Simulation summary

1. ScOs2Ge2 (I4/mmm): LDA min. optical phonon freq. at Γ (imag. as negative) 74.98 1/cm
2. Al3As2Se (P-3m1): r2SCAN theoretical density 4.585 g/cm³, mean nearest-neighbour (NN) spacing 2.611 Å, unit-cell parameter a 3.755 Å, lattice parameter c 9.186 Å, Al-site bond length averaged over the 6 nearest neighbours 2.656 Å
3. C12H10Cl2CdN2O4 (P-1): rVV10 (remark: without LO-TO splitting) highest optical phonon frequency at Γ 3124 1/cm
4. WTe3 (Cmcm), +3.6% shear strain between [001] and [100]: rVV10 density of states N(E) averaged over approximately EF ± 0.2 eV 0.448 states/eV per atom, energy relative to the unstrained structure 5.376 meV atom⁻¹, τ 1.771 GPa
5. TaHf (Pm-3m), -0.75% biaxial strain in the (001) plane: HSEsol calculated energy gap 0.00 eV
6. Cu2Mg2Ca3As4 (P-3m1): optB88-vdW mean atomic volume 21.4 Å3/atom
7. K2OsBr6 (Fm-3m), -2% uniaxial strain along [111]: MACE-MPA-0 (machine-learned potential) energy relative to the unstrained structure 0.618 meV atom⁻¹, uniaxial stress (tension positive) -0.299 GPa
8. Ga4Li3RbH4 (Pm): ωB97X (remark: doubtful) calculated energy gap 4.29 eV
9. CoSc2O (R-3m), -3% uniaxial strain along [0001]: r2SCAN unit-cell parameter a 3.133 Å, lattice parameter c 18.87 Å, theoretical density 5.119 g/cm³, mean nearest-neighbour (NN) spacing 2.330 Å, min. Sc–1NN distance 2.256 Å, longest Sc–neighbour distance in the first coordination sphere 2.256 Å
10. NiMg2CaSe4 (Fmmm): HSE06 mean atomic volume 21.1 Å3/atom
11. AlGaFe6 (P4/mmm): HSE06 (remark: doubtful: it relaxed to a cell whose proportions differ from the given one's by over 8%) calculated energy gap 0.00 eV
12. Mn3Zr5 (P4/mmm): PET-OMat-S (machine-learned potential) (remark: without LO-TO splitting) highest optical phonon frequency at Γ 213 1/cm